DFT results

Compound & Method & Supersaturation [eV] \\
\hline
CuGaSe2, doped with 10^19.6 cm⁻³ Be, grown at 950 °C with anion share 1 and copper share 1 & VASP (PBEsol) & -0.345 \\